First-principles data

hydroxylated (0001) face of hexagonal wurtzite ZnO with OH in bridging positions at 5.6 groups per nm², full inhibitor layer of (dimethylamino)trimethylsilane (bound by SiMe3(NMe2) + H* → SiC3H9* + C2H7N), 1.44 nm² supercell, coverage of 2.8 molecules/nm² / HSE06-D3(BJ)//r²SCAN+rVV10 (remark: r2SCAN+rVV10 missed its lab check on layers' densities and losses; this layer may not form) / mean ΔE_rxn per molecule -1.22 eV / re-adsorption reaction energy of the least strongly bound molecule -1.32 eV
bare TiN(100), Si atom (bonded to 3 H and Si) of intact adsorbed Si2H6, coverage 0.86 per nm² / PBEsol ΔSCF on r²SCAN+rVV10 geometries (remark: not checked against measurements) / Si 2p3/2 core-level shift (CLS) referenced to Si with 3 H and one Si as neighbors in the free Si2H6 molecule, with the surface's pre-adsorption work function added -2.69 eV
V(100) substrate with a pseudomorphic Nb coating / rev-vdW-DF2 (remark: the same calculation in r2SCAN+rVV10 missed its lab check on wetting; a layer relaxed to another structure in this method) / energy change per atom on swapping the first monolayer with the substrate's outermost layer 0.60 eV
an extra Ru atom in amorphous WSi2, relaxed from the largest voids, mean over sites / PBEsol on r²SCAN geometries (remark: not checked against measurements; a learned potential made the glass) / dissolution energy relative to bulk Ru -1.36 eV
bare (0001) surface of α-Al2O3, C atom (bonded to H, C and S; C-C 1.39 Å, C-S 1.70 Å) of intact adsorbed thiophene, adsorbate coverage of 0.73 per nm² / r²SCAN ΔSCF on r²SCAN+rVV10 geometries (remark: not checked against measurements) / core-level C 1s binding-energy shift (relative to C bonded to H, C and S in gaseous thiophene) 0.25 eV / initial-state part of the C 1s shift (relative to C bonded to H, C and S in gaseous thiophene) 1.33 eV / final-state (screening) part of the C 1s shift (relative to C bonded to H, C and S in gaseous thiophene) -1.08 eV
gas-phase dissociation InH(OMe)2 → In(OMe)2 + H / ωB97M-V//ωB97X-D3(BJ) (remark: not checked against measurements) / ΔE_diss(0 K) 2.92 eV
reactant complex of the gas-phase reaction HfCpCl3 + SiH(NH2)3 → HfHCl3 + Si(NH2)3(cyclo[CHCHCHCHCH]), singlet; second reactant: a molecular model of a hydride on nitride; surface modeled: silicon nitride / PW6B95-D3(BJ)//ωB97X-D3(BJ) (remark: not checked against measurements) / relative enthalpy ΔH at 298 K (isolated reactants taken as zero) -75.7 kJ/mol
RuCp2 adsorbed on Ru(0001) precovered with 1.3 (Cp) per nm², surface cell area 1.59 nm² / rev-vdW-DF2 / net QTAIM charge on the adsorbate -0.05 e / work-function difference between the surface with and without the adsorbate -0.23 eV / harmonic ν_max of the adsorbate 3146 cm-1
molybdenum (space group #229), coherent (112) twin boundary / r²SCAN (remark: not checked against measurements) / planar fault energy 637 mJ/m²
the aqueous cleavage of the Hf-N bond of Hf(OH)3-NH2 (a cluster model of the oxidised surface of a nitride of Hf) by water, 3 further explicit waters, in pure water, hydrolysis / ωB97M-V/SMD//B3LYP-D4 (remark: this method missed its lab check; includes the metal's uptake of water; the metal may hold too few waters) / E_el(reactant complex) − E_el(separated reactants) -170.9 kJ/mol / transition-state electronic energy for Hf–N bond cleavage relative to separated reactants -118.9 kJ/mol / electronic energy of the exit-channel complex relative to the separated-reactant asymptote -163.1 kJ/mol
hydrogen interstitial (H_i) in amorphous In-Zn oxide with In:Zn = 1:1, 162-atom cell, configuration 2, Fermi energy at the conduction band edge, ½H2 reference / DD-PBE0 (remark: a learned potential made the glass; not checked against measurements; includes a lasting rearrangement of the glass) / formation energy at the energetically preferred site for a hydroxyl beside a pair of trapped electrons, net charge -1 -0.26 eV
orthorhombic germanium selenide, Na-for-Ge substitution / DD-RSH-CAM / distance between Na and its nearest neighbor Se in the -1 charge state 2.87 Å / Δr(Na) from the lattice site, q = -1 0.40 Å
amorphous indium gallium zinc oxide (In:Ga:Zn = 10:1:1 in atomic ratio) with interstitial hydrogen, number of atoms: 177, sample index: 1 / HISS (remark: a learned potential made the glass; not checked against measurements) / +1/-1 charge-state transition level measured downward from the CBM (each charge at its preferred site, non-hydride configurations excluded at -1) -1.05 eV / energy of the conduction band minimum relative to the (+1/-1) transition level, between each charge state's most favourable site -0.88 eV
BaPdAs (space group P-6m2), r2SCAN structure / LAK + Boltzmann transport with a constant relaxation time (remark: the same calculation in r2SCAN missed its lab check on Hall coefficients for a constant mean free path; without dispersion, so weakly bound layers or chains may lie too far apart; so anisotropic that a polycrystal's value can lie far from the mean) / low-field Hall coefficient R_0 for H ∥ a at T = 295 K 3.69 ×10⁻¹⁰ m³/C / R_H (ordinary, B → 0, B ∥ c, T = 295 K, negative if electron-like) 5.04 ×10⁻¹⁰ m³/C / orientation-averaged normal Hall coefficient at 295 K (low field, negative for n-type conduction) 4.14 ×10⁻¹⁰ m³/C
dissociative ionization of gaseous MoCl(CO) to MoCl⁺ + CO + 2e⁻ by electron impact / PBE0-D3(BJ)//ωB97X-D3(BJ) (remark: not checked against measurements) / reaction threshold energy from thermochemistry at 0 K 9.71 eV
electron-induced dipolar dissociation of gaseous GeCl2I2 into I⁻ and GeCl2I⁺ / CCSD(T)//ωB97X-D3(BJ) (remark: not checked against measurements) / reaction threshold energy from thermochemistry at 0 K 7.57 eV
RuAl(110) (clean surface), Co atom (in C10H9Co2O4; bonded to 4 C and Co, and to 2 Al and Ru of the surface) of reacted dicobalt hexacarbonyl tert-butylacetylene (split into C10H9Co2O4 (on Al and Ru), 2 × CO (on Ru) and H (on Ru)), adsorbate coverage of 1.00 per nm² / PBEsol ΔSCF on r²SCAN+rVV10 geometries (remark: its lab check passed, but had no case like this; its calibration, in a metal, may not carry over; other products may be lower; less sure for a transition metal in a compound) / cobalt 2p3/2 electron binding energy below the Fermi level after calibration against a single experimental peak 779.47 eV
6-atom cluster of aluminum on an α-cristobalite SiO2(101) slab terminated with 4.9 single silanols nm⁻², prior to any reaction with the substrate / r²SCAN+rVV10 (remark: this method missed its lab check; may include a change of the surface itself; rests on an intact structure that is metastable against reacting with the surface; the flat form isn't level) / energy of the heaped or upright form less the flat-lying form -0.90 eV
LiNbO3-type lithium tantalate, C-for-Ta substitution / r²SCAN / distance between C and its nearest neighbor O in the +3 charge state 1.30 Å / Δr(C) from the lattice site, q = +3 1.14 Å / distance between C and its nearest neighbor O in the -1 charge state 1.30 Å / Δr(C) from the lattice site, q = -1 1.10 Å
the reaction Ta((CH3)3CN)(N(CH3)2)2* → Ta(N(CH3)2)2* + (CH3)3CN* on N-terminated ε-TaN(10-11) / harmonic transition-state theory on r²SCAN+rVV10//rev-vdW-DF2 (remark: the same calculation in rev-vdW-DF2 missed its lab check on barriers; the saddle has no imaginary mode on a rigid slab) / lg(k_fwd/s⁻¹) at 200 °C 0.7 / lg(k_fwd/s⁻¹) at 300 °C 2.8 / lg(k_fwd/s⁻¹) at 400 °C 4.2 / log10 of the reverse rate constant in s⁻¹ at 300 °C, per site at unit coverages 2.3
a-Si:H with C_H = 10 at.% (simulation cell: H12Si108), one CH4 molecule, solute at rest in its lowest-energy site in one amorphous cell, centred 2.86 Å from the nearest atom of the solute-free host, minimum solute–host separation r(H–Si) = 2.41 Å / r²SCAN+rVV10 (remark: a learned potential made the glass) / overall charge on the molecule by Bader partitioning -0.09 e / maximum intramolecular bond distance 1.090 Å / max. glass-atom displacement 0.16 Å / strain energy E_strain of the host glass 0.15 eV
sinoite (disilicon dinitride oxide), vacant N site, defect charge of +1 / r²SCAN (remark: such values missed their lab check) / O 1s binding energy shift from the defect-free crystal in the initial-state approximation, for one atom 2.6 Å from the defect centre (lower value of 2 site types at this distance) 0.96 eV / average initial-state O 1s core-level shift (CLS, binding-energy scale) from pristine bulk for 2 atoms in the shell 2.6 Å from the defect center, higher in value of the shell's 2 environments 1.12 eV / initial-state shift in N 1s core-electron binding energy (ΔCEBE) from its perfect-crystal value, for a single atom 2.7 Å from the defect center 1.06 eV / ΔE_B(N 1s) relative to the perfect crystal (initial state, mean of 2 atoms 2.8 Å from the defect centre, 3rd highest value among 3 kinds of site there) 0.89 eV / nitrogen 1s initial-state chemical shift in binding energy, referenced to the perfect lattice, for the atom with the 2nd highest value among 3 distinct kinds lying 2.8 Å from the centre of the defect 0.93 eV / initial-state N 1s core-level binding energy shift relative to pristine bulk, averaged over 2 atoms at 2.8 Å from the defect center (highest value among 3 inequivalent site types at that distance) 1.04 eV
dissociation of SnCl4(NH3) into SnCl3(NH3) and Cl in the gas phase / r²SCAN-D4//ωB97X-D3(BJ) (remark: not checked against measurements) / ΔE_diss(0 K) 3.32 eV
originally adsorbate-free NiSi(010) (space group setting Pnma, shortest cell edge b) after an uptake of 3.5 Cl atoms/nm², removal of one surface atom as NiCl2(g), 1.13 nm² surface cell / rev-vdW-DF2//r²SCAN+rVV10 (remark: not checked against measurements; an upper bound; the starting surface has a lower form) / energy of removal at the most favourable site found, using surface ligands where any are needed 4.96 eV